Calculated properties

the reaction IrH(PF3)2* → IrH(PF3)* + PF3* on Al/Ir-terminated IrAl(110); RPBE//rev-vdW-DF2 (remark: this method puts whole depositions too far uphill); ΔrE for separately adsorbed species -0.24 eV